Computed values

Within HSE06+D3(BJ), monoclinic ordered AtBr₀.₅Cl₂.₅ (No. 8) (remark: doubtful: it relaxed to a cell whose proportions differ from the given one's by over 8%) is found to have a B_0 of 12 GPa.
Within DFT-PBEsol, InAl2As2Sb (Pm) is found to have a calculated energy gap between occupied and unoccupied states of 0.119 eV.
Ti substituting for In (next to 3 As and 1 P) in In4Ga2PAs5 (C2) (1 in 12) was studied in DFT-HSE06 (remark: doubtful), where its calculated widest gap in the density of states around E_F equals 0.950 eV.
Within MACE-MPA-0 (machine-learned potential), rhombohedral MgSn₂As₂ (No. 166) is found to have an atomic volume of 24.6 A^3/atom.
Within r2SCAN+D3(BJ), AlGa3Te10 (P1) is found to have a calculated bandgap of 0.65 eV.
monoclinic NiSn₆Bi (No. 12) was studied in DFT-HSE06, where its D(E) averaged from about 0.4 eV below to about 0.4 eV above E_F equals 0.390 states/eV per atom.
The (010) surface of orthorhombic Sr₃MgIn (No. 63) (11.0 Å film) was studied in DFT-r2SCAN, where its D(E) averaged from about 0.2 eV below to about 0.2 eV above E_F equals 0.710 states/eV per atom.
Within DFT-HSE06, a neutral Cu vacancy in AuCu2Sn3 (R-3c) (24-atom cell) is found to have a D(E) averaged from about 0.4 eV below to about 0.4 eV above E_F of 0.304 states/eV per atom.